DFT results

crystal  space group  method  electron mass (at 11° from the normal to the ab plane) [m_e]  electron mass (along b) [m_e]
InCrCl6  C2  r²SCAN+U+rVV10  13  14